First-principles data

crystal, symmetry, case, method, remark, E_form [eV]
CrMnV₄, "P4/mmm, No. 123", "neutral manganese antisite on the vanadium site (Mn_V) (next to 1 Cr, 4 Mn and 9 V), 24-atom cell, from the pure elements", mBEEF, doubtful: it includes the strain energy of another functional's geometry, 0.6
PdAu14In, Amm2, "neutral Au vacancy (site 6 of 7), 32-atom cell, from the pure elements", SevenNet-0 (machine-learned potential), -, 0.3
Ag₃AlSn₄Sr₂, "P-4m2, No. 115", "neutral aluminum antisite on the tin site (Al_Sn) (site 3 of 3), 30-atom cell, from the pure elements", PET-OMat-S (machine-learned potential), -, 0.3
SnAl2O4, Ama2, "neutral Al vacancy, 42-atom cell, from the pure elements", HSE06, -, 9.5
V2WMoS8, P3m1, "neutral V interstitial, 36-atom cell, from the pure elements", r²SCAN+D3(BJ), doubtful, -1.1
Ge₄N₃Sc₁₀, "I4/mmm, No. 139", "neutral germanium vacancy (V_Ge) (12-fold site), 34-atom cell, from the pure elements", PBEsol, -, 4.0
Ge7SiC4, P3m1, "neutral Si-on-Ge antisite (site 5 of 7), 36-atom cell, from the pure elements", r2SCAN, -, -0.5
SnGe4SiN8, F-43m, "neutral Ge-on-N antisite (next to 3 Ge and 1 Si), 28-atom cell, from the pure elements", PBEsol, -, 5.4
HfTaSe3Te, P3m1, "neutral Se vacancy (site 1 of 3), 24-atom cell, from the pure elements", HSE06+D3(BJ), doubtful: it includes the strain energy of another functional's geometry, 4.5
SbSe₄Ti, -, "neutral antimony vacancy (V_Sb) in a sheet, 36-atom cell, from the pure elements", PBEsol, -, 1.9
Cs4Cl3Br, Pm-3m, "neutral Br-on-Cl antisite, 32-atom cell, from the pure elements", r²SCAN+rVV10, -, 0.3
AsAuCa, "P31m, No. 157", "neutral gold vacancy (V_Au), 27-atom cell, from the pure elements", r2SCAN, -, 0.4
BFS, "Amm2, No. 38", "neutral sulfur vacancy (V_S), 24-atom cell, from the pure elements", PBEsol, doubtful: it includes the strain energy of another functional's geometry, 3.8
Cd₄MnSe₄Te, "I-4, No. 82", "neutral selenium vacancy (V_Se), 30-atom cell, from the pure elements", r2SCAN, -, 3.2
ordered Sn₀.₅Ge₀.₅, "Cm, No. 8", "neutral germanium vacancy (V_Ge) (next to 1 Ge and 3 Sn), 36-atom cell, Sn-rich", r²SCAN+SOC, doubtful: it includes the strain energy of another functional's geometry, 2.0
lithium aluminum diselenide, "Pna2₁, No. 33", "neutral aluminum vacancy (V_Al), 32-atom cell, from the pure elements", r2SCAN, -, 5.6
Br₅CdCs₃, "I4/mcm, No. 140", "neutral cesium vacancy (V_Cs) (10-fold site), 36-atom cell, from the pure elements", HSE06, doubtful: it includes the strain energy of another functional's geometry, 5.4
RhNiAl2, P4/mmm, "neutral Al-on-Ni antisite (next to 8 Al, 1 Ni and 5 Rh), 24-atom cell, from the pure elements", r²SCAN+rVV10, -, 1.5
Mg₂Pd₃Sc, "P4/mmm, No. 123", "neutral palladium vacancy (V_Pd) (next to 4 Mg, 6 Pd and 4 Sc), 24-atom cell, from the pure elements", r²SCAN+SOC, -, 2.1
Au₃GaSr₂, "Pmm2, No. 25", "neutral gold vacancy (V_Au) (next to 3 Au), 24-atom cell, from the pure elements", rev-vdW-DF2, doubtful: it includes the strain energy of another functional's geometry, 1.1
ordered W₀.₅Mo₀.₅S₀.₅Te₁.₅, "Pm, No. 6", "neutral molybdenum vacancy (V_Mo) (8-fold site), 24-atom cell, from the pure elements", r²SCAN+rVV10, -, 2.6
Mo₃Se₆TaTe₂, "Cm, No. 8", "neutral tellurium antisite on the molybdenum site (Te_Mo) (site 1 of 3), 24-atom cell, from the pure elements", PET-MAD-S 1.6 (machine-learned potential), doubtful: it includes the strain energy of another functional's geometry, 4.6
Ga₂Mg, "Fd-3m, No. 227", "neutral magnesium vacancy (V_Mg), 48-atom cell, Ga-rich", BLYP, doubtful: it includes the strain energy of another functional's geometry, 0.2
Al₈HfSc₃, "Cm, No. 8", "neutral aluminum vacancy (V_Al) (site 4 of 4), 36-atom cell, from the pure elements", r2SCAN, -, 2.2
Ca5TaN4F2, Amm2, "neutral N vacancy (4-fold site), 36-atom cell, from the pure elements", PBEsol, doubtful: the cell isn't fully relaxed, 3.3
LiNb2O4, Pnnm, "neutral Nb vacancy, 28-atom cell, from the pure elements", PBEsol, -, 4.0
In₆NiRh₅, "P2/m, No. 10", "neutral indium vacancy (V_In) (next to 6 In, 1 Ni and 7 Rh), 24-atom cell, from the pure elements", MACE-MPA-0 (machine-learned potential), doubtful, 2.0
As₃HfLaZn, "P2₁/m, No. 11", "neutral arsenic vacancy (V_As) (next to 2 Hf, 3 La and 1 Zn), 24-atom cell, from the pure elements", OFR2, doubtful: it includes the strain energy of another functional's geometry, 2.6
Nb₆PdTa₅, "Immm, No. 71", "neutral niobium vacancy (V_Nb) (next to 1 Pd and 7 Ta), 24-atom cell, from the pure elements", vdW-DF-cx, doubtful: it includes the strain energy of another functional's geometry, 3.6
ordered KLiS₀.₅Se₀.₅, "P4mm, No. 99", "neutral sulfur antisite on the selenium site (S_Se), 24-atom cell, from the pure elements", SCAN, doubtful: it includes the strain energy of another functional's geometry, -0.2
GeLa₂Ni₄P₃, "P4mm, No. 99", "neutral lanthanum vacancy (V_La) (next to 4 Ge, 4 La, 8 Ni and 6 P), 30-atom cell, from the pure elements", HSE06, doubtful: it includes the strain energy of another functional's geometry, 5.0
Rb2CdSnTe4, I-42m, "neutral Cd vacancy, 32-atom cell, from the pure elements", LDA, doubtful: it includes the strain energy of another functional's geometry, 2.7